DFT results

amorphous SiO2 film surface with an areal OH density of 4.1/nm², reaction O-H* + Ru(tmm)(CO)3 → O-Ru(CO)3(tmm·H)* (Ru(tmm)(CO)3 = tricarbonyl(trimethylenemethane)ruthenium) at a full inhibitor layer of (dimethylamino)dimethyl(3,3,3-trifluoropropyl)silane (bound by SiMe2(C2H4CF3)(NMe2) + H* → SiC5H10F3* + C2H7N; 2.1 per nm²), 1.45 nm² periodic slab, gas held at 10 Pa by transition-state theory on HSE06-D3(BJ)//r2SCAN+rVV10 (remark: not checked against measurements; from a constrained structure, not a true saddle; one patch of a glass that a learned potential made; the product can fall back, so it assumes a further step that takes 1 s; the slab has a lower form; with estimated vibrations) -> log10 of the net rate per site in s⁻¹, ignoring competing reactions (150 °C) -18.2, log10 of the net rate per site in s⁻¹, ignoring competing reactions (250 °C) -17.5, log10 of the net rate per site in s⁻¹, ignoring competing reactions (350 °C) -16.9
TiN(111), with a full layer of F in the places of the next N, reaction MoOCl4 → MoCl4* + O* (in which further bonds part too), 0.93 nm² cell, gas at 10 Pa by transition-state theory on rev-vdW-DF2//r2SCAN+rVV10 (remark: this method missed its lab check on sticking probabilities; a structure isn't fully relaxed; includes a rearrangement of the surface; its electronic state is in doubt; other bonds change too; the path was followed in a higher electronic state; the saddle may be that of another motion) -> log10 of the net rate per site in s⁻¹, ignoring competing reactions (150 °C) -0.7, log10 of the net rate per site in s⁻¹, ignoring competing reactions (250 °C) -0.9, log10 of the net rate per site in s⁻¹, ignoring competing reactions (350 °C) -0.9, log10 of the net rate per site in s⁻¹, ignoring competing reactions (450 °C) -1.6
HfO2(-111) (monoclinic, hydroxylated, terminal OH 2.3/nm², bridging OH 2.3/nm²), reaction Mo(CO)6 → MoC6O6* (in which the surface's O-H bond parts), 1.31 nm² periodic slab, gas held at 10 Pa by transition-state theory on ωB97M-V//r2SCAN+rVV10 (remark: r2SCAN+rVV10 missed its lab check on sticking probabilities; the product can fall back, so it assumes a further step that takes 1 s) -> log10 of the net rate per site in s⁻¹, ignoring competing reactions (150 °C) -4.8, log10 of the net rate per site in s⁻¹, ignoring competing reactions (250 °C) -6.8, log10 of the net rate per site in s⁻¹, ignoring competing reactions (350 °C) -8.1, log10 of the net rate per site in s⁻¹, ignoring competing reactions (450 °C) -9.1
(0001)-oriented Ru with a (2×2) superstructure of hcp-bound O (one O per four surface Ru atoms), reaction [C6H6N]H* + Ru(EtCp)2 → [C6H6N]Ru(EtCp)* + EtCpH (Ru(EtCp)2 = bis(ethylcyclopentadienyl)ruthenium) at a full inhibitor layer of aniline (bound by aniline → C6H6N* + ½ H2; 4.0 per nm²), less one molecule per cell,, 1.76 nm² periodic slab, gas held at 10 Pa by transition-state theory on rev-vdW-DF2//r2SCAN+rVV10 (remark: not checked against measurements; with estimated vibrations) -> log10 of the net rate per site in s⁻¹, ignoring competing reactions (150 °C) -18.9, log10 of the net rate per site in s⁻¹, ignoring competing reactions (250 °C) -15.4, log10 of the net rate per site in s⁻¹, ignoring competing reactions (350 °C) -12.9
bare (111) face of copper, reaction Co(CO)3(NO) → Co(CO)3* + NO* at a full inhibitor layer of aniline (bound by aniline → C6H6N* + ½ H2; 5.4 per nm²), less one molecule per cell,, 1.48 nm² periodic slab, gas held at 10 Pa by transition-state theory on rev-vdW-DF2//r2SCAN+rVV10 (remark: not checked against measurements; from a constrained structure, not a true saddle; the product can fall back, so it assumes a further step that takes 1 s; the top may be a constrained point on the way into the layer; with estimated vibrations) -> log10 of the net rate per site in s⁻¹, ignoring competing reactions (150 °C) -31.3, log10 of the net rate per site in s⁻¹, ignoring competing reactions (250 °C) -27.8, log10 of the net rate per site in s⁻¹, ignoring competing reactions (350 °C) -25.4
bare (110) face of tungsten, reaction W(CO)6 → W(CO)5* + CO* at a full inhibitor layer of butanethiol (bound by BuSH → C4H9S* + ½ H2; 6.1 per nm²), less one molecule per cell,, 1.48 nm² periodic slab, gas held at 10 Pa by transition-state theory on r2SCAN+rVV10 (remark: not checked against measurements; a structure isn't fully relaxed; an upper limit; from a constrained structure, not a true saddle; the final products' energy is unknown; the reference layer relaxed to a lower form; the top may be a constrained point on the way into the layer; the true top may be higher; with estimated vibrations) -> log10 of the net rate per site in s⁻¹, ignoring competing reactions (150 °C) -25.1, log10 of the net rate per site in s⁻¹, ignoring competing reactions (250 °C) -20.4, log10 of the net rate per site in s⁻¹, ignoring competing reactions (350 °C) -17.2
wurtzite CoO(0001) with 5.7 bridging OH per nm² (a model of cobalt's native oxide), reaction O-H* + Ru(EtCp)2 → O-Ru(EtCp)* + EtCpH (Ru(EtCp)2 = bis(ethylcyclopentadienyl)ruthenium) at a full inhibitor layer of butylphosphonic acid (bound by BuPO3H2 → PC4H10O3* + H*; 2.8 per nm²), 1.40 nm² cell, gas at 10 Pa by transition-state theory on r2SCAN+rVV10 (remark: not checked against measurements; an unconfirmed saddle; other bonds change too; the separated products may be too high; with estimated vibrations) -> log10 of the net rate per site in s⁻¹, ignoring competing reactions (150 °C) -39.9, log10 of the net rate per site in s⁻¹, ignoring competing reactions (250 °C) -32.5, log10 of the net rate per site in s⁻¹, ignoring competing reactions (350 °C) -27.4
amorphous WO3 with 4.1 OH per nm² (a model of tungsten's native oxide), carrying the product of O-H* + Ru(dmbd)(CO)3 → O-Ru(CO)3(dmbd·H)*, reaction Ru(CO)3(dmbd·H)* + H2 → RuH(CO)3(dmbd·H)* + H* (with that H on an atom that held the fragment), 1.46 nm² periodic slab, gas held at 10 Pa by transition-state theory on HSE06-D3(BJ)//r2SCAN+rVV10 (remark: not checked against measurements; a by-product's leaving isn't counted; a product has no bond to the surface, and might desorb; an unconfirmed saddle; one patch of a glass that a learned potential made; other bonds change too; the product can fall back, so it assumes a further step that takes 1 s; with estimated vibrations) -> log10 of the net rate per site in s⁻¹, ignoring competing reactions (150 °C) -9.2, log10 of the net rate per site in s⁻¹, ignoring competing reactions (250 °C) -7.6, log10 of the net rate per site in s⁻¹, ignoring competing reactions (350 °C) -8.0, log10 of the net rate per site in s⁻¹, ignoring competing reactions (450 °C) -8.3